Simulation summary

formula & system & functional & remark & log10 of the probability of reaction per impinging gas molecule at 300 °C, provided the layer does not block it \\
\hline
surface reaction MoOCl$_4$_ads → MoOCl$_3$_ads + Cl_ads on Mo(321) with 10.8 × 10¹⁴ cm⁻² of preadsorbed H & 1.11 nm² cell & harmonic transition-state theory on RPBE//rev-vdW-DF2 & may be too fast, as any rise to the separated fragments isn't counted & 0.0 \\
reaction chd* → cyclo[CH2CHCHCHCHCH]* + H* on Ru(0001) precovered with 1.9 (EtCp) per nm² & 1.59 nm² cell, chd: 1,3-cyclohexadiene & harmonic transition-state theory on rev-vdW-DF2 & this method missed its lab check on clean surfaces' barriers; any barrier to entering the layer is left out; may be too fast, as any rise to the separated fragments isn't counted & 0.0 \\